| formula | system | theory | remark | result |
|---|---|---|---|---|
| silicon dangling bond with three oxygen back bonds near the interface between SiO2 and the polar surfaces of 4H-SiC | 4.6 Å into the amorphous SiO2 from interface 1, the Si face, (0001), of 4H-SiC against SiO2, total charge 0, reaction: Si• + HF → Si-F + H | HSE06 | one path at one site in one model; the released atom ends up bonded, not free; an end point may not be fully relaxed; more than one step, with one saddle converged; the reactants have a lower arrangement; not checked against measurements | forward barrier 0.93 eV |
| Si dangling bond (backed by two Si and one O) near the interface of SiO2 on Si(001) (model 3) | 0.7 Å into the Si from interface 2, total charge 0, reaction: Si• + H2O → Si-OH + H | r2SCAN+rVV10 | one path at one site in one model; the released atom ends up bonded, not free; an end point may not be fully relaxed; not checked against measurements | forward barrier 0.06 eV; reverse barrier 1.04 eV; reaction energy (final less initial state) -0.97 eV |